Simulation summary

| Compound | Symmetry | Method | Elastic Debye temperature θD [K] |
|---|---|---|---|
| Cu1 Li1 Pt1 | Imma | PBEsol | 328.0 |
| Al4PSb3 | Pmm2 | PET-OMAD-S (machine-learned potential) | 305.0 |
| ordered In₀.₆₂₅Ga₀.₃₇₅P₀.₃₇₅Sb₀.₆₂₅ | Pm | PET-OMAD-S (machine-learned potential) | 223.0 |
| As3 Ga1 In2 | Cm | MACE-MPA-0 (machine-learned potential) | 238.4 |